Task: estimate the CHGNet 0.3.0 (machine-learned potential) result for fluorite-type CoSi2 (Fm-3m, cubic) (under uniaxial strain of +2.4% in the [111] direction).
Answer: energy relative to the unstrained cell 1.998 meV/atom and uniaxial stress, positive in tension 2.131 GPa

Task: estimate the PET-OMat-S (machine-learned potential) result for HfN (P63/mmc, hexagonal) (+1% equibiaxial strain in (0001)).
Answer: energy relative to the unstrained cell 3.929 meV/atom and mean in-plane stress, positive in tension 5.322 GPa

Task: estimate the MACE-MPA-0 (machine-learned potential) result for La2Y2Lu2O9 (P3m1) (+2.4% uniaxial strain along [0001]).
Answer: energy relative to the unstrained cell 3.034 meV/atom and uniaxial stress, positive in tension 2.868 GPa

Q: What does MEAM (force field) give for hcp Ni (P63/mmc, hexagonal) (under uniaxial strain of +1.6% in the [1-100] direction, other dimensions fixed)?
A: The energy relative to the unstrained cell is 2.782 meV/atom and the uniaxial stress, positive in tension is 4.983 GPa.